Simulation summary

tavorite-type LiMg(SO4)F was studied in r2SCAN meta-GGA, where its Bader partial charge averaged over Li sites equals 0.92 e, its Bader partial charge averaged over Mg sites equals 1.79 e, its Bader partial charge averaged over S sites equals 4.12 e, its Bader partial charge averaged over O sites equals -1.48 e and its Bader partial charge averaged over F sites equals -0.90 e. tetragonal Sr2MgGa2 [P4/mbm] was studied in r2SCAN meta-GGA, where its Bader partial charge averaged over Sr sites equals 1.28 e, its Bader partial charge averaged over Mg sites equals 0.61 e and its Bader partial charge averaged over Ga sites equals -1.59 e. tetragonal ScTiAl2 [P4/mmm] was studied in r2SCAN meta-GGA, where its Bader partial charge averaged over Sc sites equals 1.27 e, its Bader partial charge averaged over Ti sites equals 0.72 e and its Bader partial charge averaged over Al sites equals -1.00 e. Within r²SCAN+rVV10, Rb2GeBr2Cl4 [I4/mmm] is found to have a Bader partial charge averaged over Rb sites of 0.87 e, a Bader partial charge averaged over Ge sites of 1.79 e, a Bader partial charge averaged over Br sites of -0.53 e and a Bader partial charge averaged over Cl sites of -0.62 e. cubic LuMgAu2 [Fm-3m] was studied in r2SCAN meta-GGA, where its Bader partial charge averaged over Lu sites equals 1.74 e, its Bader partial charge averaged over Mg sites equals 1.58 e and its Bader partial charge averaged over Au sites equals -1.66 e. tetragonal Ti4CrBi2 [I4/mcm] was studied in r2SCAN meta-GGA, where its Bader partial charge averaged over Ti sites equals 1.05 e, its Bader partial charge averaged over Cr sites equals -1.74 e and its Bader partial charge averaged over Bi sites equals -1.24 e. Ti3Pd2Pt [P4/mmm] was studied in r2SCAN meta-GGA, where its Bader partial charge averaged over Ti sites equals 1.31 e, its Bader partial charge averaged over Pd sites equals -1.24 e and its Bader partial charge averaged over Pt sites equals -1.45 e. hexagonal Zn3Ga2Al [P6_3/mmc] was studied in r2SCAN meta-GGA, where its Bader partial charge averaged over Zn sites equals -0.05 e, its Bader partial charge averaged over Ga sites equals -0.05 e and its Bader partial charge averaged over Al sites equals 0.27 e.